Calculated properties

According to DFT-PBEsol, Rh on the Ge site in β-Ge₃N₄ (on 1 of 18 sublattice sites) (remark: doubtful: differences from other cells or methods may come from unequal k-meshes, smearings or other settings) has a largest spin moment on one atom of 0.375 μB.